Simulation summary

Formula	System	Method	Remark	Momentum-transfer cross section at 100 eV [Å²]	Momentum-transfer cross section at 300 eV [Å²]	Momentum-transfer cross section at 1000 eV [Å²]	Momentum-transfer cross section at 3000 eV [Å²]
free pair of neutral molybdenum and rhodium atoms	lowest-energy electronic solution found, classical scattering integral over the repulsive part of the pair potential, energy as ECM	scalar-relativistic r2SCAN	not checked against measurements	4.45	3.00	1.78	0.956